At the r2SCAN+rVV10 level, the reaction Ge-Se + H2O → Ge-OH + H-Se of one molecule with one Ge-Se bond in a-GeSe (at one 2.43 Å bond picked for a low transition state, with the attacked Ge bonded to 2 Se and 2 Ge, and the leaving Se to 2 Ge at an angle of 94° to the bond, with the molecule beside it, before it reacts) (remark: a learned potential made the glass) shows a Bader charge of the attacked Ge of 0.52 e, a Bader charge of the leaving Se of -0.51 e, a Bader charge of the molecule's O of -1.32 e and a Bader charge of the transferred H of 0.62 e. At the r2SCAN+rVV10 level, the reaction Ge-S + NH3 → Ge-NH2 + H-S of one molecule with one Ge-S bond in a-GeS2 (at one 2.21 Å bond picked as typical, with the attacked Ge bonded to 4 S, and the leaving S to 2 Ge at an angle of 99° to the bond, in the product) (remark: a learned potential made the glass) shows a Bader charge of the attacked Ge of 1.61 e, a Bader charge of the leaving S of -0.35 e, a Bader charge of the molecule's N of -1.34 e and a Bader charge of the transferred H of 0.01 e.